First-principles data

When titanium dioxide (space group P42/mnm) (rutile-type structure, in tension along [110], other stresses relaxed) is calculated with DFT (r2SCAN) (remark: past the first instability in r2SCAN), the separation of the titanium–oxygen neighbours most extended by the load at 1% applied tensile strain is 2.002 angstrom, the separation of the titanium–oxygen neighbours most extended by the load at 2.5% applied tensile strain is 2.036 angstrom, the separation of the titanium–oxygen neighbours most extended by the load at 5% applied tensile strain is 2.098 angstrom, the separation of the titanium–oxygen neighbours most extended by the load at 7.5% applied tensile strain is 2.166 angstrom, the separation of the titanium–oxygen neighbours most extended by the load at 10% applied tensile strain is 2.240 angstrom and the separation of the titanium–oxygen neighbours most extended by the load at 12.5% applied tensile strain is 2.320 angstrom.